First-principles data

| compound | space group | case | theory | remark | electron band mass [m₀] |
|---|---|---|---|---|---|
| WMo3S8 | Pmm2 | - | PBE+D3(BJ) | doubtful | 0.66 |
| AlN (aluminium nitride) | P63/mmc, #194 | +1.5% uniaxial strain along [11-20] | GGA-PBEsol | doubtful | 0.43 |
| GaB5P6 | P31m | - | GGA-PBE | - | 0.31 |
| InGa3Se3S | P3m1, #156 | -2% biaxial strain in the (0001) plane | r2SCAN+rVV10 | doubtful | 0.46 |